Q: What does transition-state theory on ωB97M-V//r2SCAN+rVV10 give for tricarbonyl(1,3-cyclohexadiene)ruthenium adsorbed on hydroxylated monoclinic ZrO2(-111), with 4.5 bridging OH per nm² (1.33 nm² cell) (remark: not checked against measurements)?
A: The Arrhenius activation energy of molecular desorption (250 °C) is 0.80 eV, the log10 of the rate constant of molecular desorption in s⁻¹ (150 °C) is 8.7, the log10 of the rate constant of molecular desorption in s⁻¹ (250 °C) is 10.6, the log10 of the rate constant of molecular desorption in s⁻¹ (350 °C) is 11.8 and the log10 of the rate constant of molecular desorption in s⁻¹ (450 °C) is 12.7.

Q: What does ωB97M-V//r2SCAN+rVV10 give for (cyclopentadienyl)tris(dimethylamido)hafnium adsorbed on a full inhibitor layer of pyrrole (bound by pyrrole + OH* → C4H4N* + H2O; 3.3 per nm²), less one molecule per cell, on amorphous HfO₂ surface bearing 6.7 OH groups per nm² (1.19 nm² cell) (remark: not checked against measurements; one patch of a glass that a learned potential made)?
A: The molecular adsorption energy (negative if bound) is -1.50 eV.

Q: What does rev-vdW-DF2 give for SiHF₂ adspecies on the Si termination of Mo₃Si(110)?
A: The net Bader charge on the adsorbate is -0.41 e, the work function change on adsorption (one adsorbate per 1.35 nm²) is 0.53 eV and the highest harmonic wavenumber of the adsorbate is 1527 cm-1.

Task: estimate the PBEsol ΔSCF on r2SCAN+rVV10 geometries result for an F atom (bonded to 2 W of the surface; one of 2 alike) of reacted XeF2 (split into Xe (on W) and 2 × F (on W)) on adsorbate-free W (110) facet (coverage 0.88 per nm²) (remark: its lab check passed, but had no case like this; other products may be lower).
Answer: core-level F 1s binding energy (from the Fermi level, calibrated to one measured line) 684.50 eV

Task: estimate the r2SCAN result for an O atom (bonded to 2 Ga and 1 Zn at 1.87 to 1.91 Å) in a-InGaZnO (In:Ga:Zn = 1:2:1) (defect-free, quenched sample 2) (remark: such values missed their lab check; a learned potential made the glass).
Answer: quadrupole coupling C_Q of ¹⁷O 5.30 MHz and field-gradient asymmetry η 0.72

Q: What does RPBE//rev-vdW-DF2 give for PH₃ adspecies on the Si termination of CoSi₂(111) (remark: the same calculation in rev-vdW-DF2 missed its lab check)?
A: The adsorption energy (negative if bound) is -0.74 eV.

Q: What does harmonic transition-state theory on r2SCAN+rVV10//rev-vdW-DF2 give for dissociation of adsorbed CHCHNH into CHCHN* and H* on Si-terminated NiSi₂(111) (remark: the same calculation in rev-vdW-DF2 missed its lab check on barriers)?
A: The log10 of the forward rate constant in s⁻¹ (200 °C) is 1.5, the log10 of the forward rate constant in s⁻¹ (300 °C) is 3.5, the log10 of the forward rate constant in s⁻¹ (400 °C) is 4.8 and the log10 of the backward rate constant in s⁻¹ (300 °C, per site at unit coverages) is 7.7.

Q: What does B2GP-PLYP-D3(BJ)//ωB97X-D3(BJ) give for the gas-phase dissociation TiCl3(acac) → TiCl3 + acac (acac: acetylacetonato) (remark: not checked against measurements)?
A: The bond dissociation energy at 0 K is 4.11 eV.

Task: estimate the HSE06 result for a regular Si-O bond near the interface of nitrided SiO2 on Si(001) (0.9 Å into the amorphous SiO2 from interface 1, total charge 0, reaction: among the atoms of Si-O + H2, a step that breaks H-H and forms Si-H and O-H) (remark: one path at one site in one model; a more direct path may be much lower; not checked against measurements).
Answer: energy of the transition state relative to the neutral site alone and H2 in the gas 2.88 eV

Q: What does HSE06 give for a P_N center in aluminum nitride (AlN) (charge +1, spin 1/2, about C3v symmetry, nucleus: Al with 3 N at 1.85 to 1.88 Å and 1 P at 2.22 Å, 2.22 Å from the atom with the most spin, mean of 3 alike) (remark: the isotropic part lacks core polarization)?
A: The isotropic ²⁷Al hyperfine coupling a is -12.3 MHz and the axial ²⁷Al hyperfine coupling b (A∥ = a + 2b) is 1.56 MHz.

Q: What does r2SCAN give for an added fluorine atom in amorphous W₂N (mean over cells, without zero-point energy) (remark: not checked against measurements; a cell of the glass isn't fully settled; leaves out a cell with no converged saddle; for H in metallic glasses such barriers are mostly above the measured ones; a learned potential made the glass)?
A: The activation energy of permeation (per atom, from F2 gas) is -0.15 eV.

Q: What does PBEsol (partly with r2SCAN force constants) + T-matrix and Boltzmann transport give for a Zn_Ga center in β-gallium oxide (tetrahedral Ga site, charge -1, no free-carrier scattering, 1e20 defects/cm³, averaged over directions) (remark: the same calculation in r2SCAN missed its lab check on dopants that give free carriers; the defect's scattering is probably a little low)?
A: The lattice thermal conductivity at 200 K is 26.3 W/(m K), the lattice thermal conductivity at 400 K is 11.7 W/(m K) and the lattice thermal conductivity at 600 K is 7.65 W/(m K).